Simulation summary

- gaseous Co(CO)(NO)(NCMe), name: (acetonitrile)(carbonyl)(nitrosyl)cobalt: B2GP-PLYP-D3(BJ)//ωB97X-D3(BJ) (remark: not checked against measurements; an electronic state is unsure) vertical ionization energy 7.25 eV, adiabatic IE 7.11 eV
- gaseous BMe(NH2), name: amido(methyl)boron: PBE0-D3(BJ)//ωB97X-D3(BJ) (remark: not checked against measurements) vertical ionization energy 7.54 eV, adiabatic IE 6.16 eV
- gaseous RuH2(CO)3, name: tricarbonyldihydridoruthenium: ωB97M-V//ωB97X-D3(BJ) (remark: not checked against measurements) vertical ionization energy 9.24 eV, adiabatic IP (cation undergoes rearrangement) 7.67 eV, EA (vertical) 1.28 eV, adiabatic electron affinity (EA_a) 1.54 eV, anion VDE 1.84 eV
- gaseous In(SiMe3)Cl2, name: dichloro(trimethylsilyl)indium: PBE0-D3(BJ)//ωB97X-D3(BJ) (remark: not checked against measurements) vertical ionization energy 9.25 eV, adiabatic IE 8.53 eV, EA (vertical) 0.50 eV, adiabatic electron affinity (EA_a) 1.52 eV, anion VDE 2.44 eV
- gaseous Co(iPr-amd), name: (N,N'-diisopropylacetamidinato)cobalt: r²SCAN-D4//ωB97X-D3(BJ) (remark: not checked against measurements) vertical ionization energy 5.97 eV, adiabatic IE 5.73 eV, EA (vertical) 0.55 eV
- gaseous WFCl, name: chlorofluorotungsten: CCSD(T)//ωB97X-D3(BJ) (remark: not checked against measurements; includes a large, rough spin-orbit shift; a ground state's spin is unsure) vertical ionization energy 8.34 eV
- gaseous Sn(vinyl)4, name: tetravinyltin: B2GP-PLYP-D3(BJ)//ωB97X-D3(BJ) (remark: not checked against measurements; an electronic state is unsure) vertical ionization energy 9.54 eV
- gaseous ZnHMe, name: hydrido(methyl)zinc: B2GP-PLYP-D3(BJ)//ωB97X-D3(BJ) (remark: not checked against measurements) vertical ionization energy 9.97 eV, adiabatic IE 9.44 eV